DFT results

Calculations on those unreacted O-H bonds that were held in place (3 per cell) around the step O-SiMe3* + MoO2Cl2 → O-MoO2Cl* + SiMe3Cl (earlier: SiMe3(NMe2) binds at O-H and loses NMe2 as HNMe2) on low-cristobalite SiO₂(101) (single-silanol coverage: 4.9 nm⁻²) (slab model with a cell area of 1.6 nm²) with finite-field PBEsol (remark: not checked against measurements; the product may have lower forms; each bond is taken as a local mode) yield an integrated molar absorption coefficient summed over their IR stretching bands (after the step, field normal to the surface) of 30 km/mol.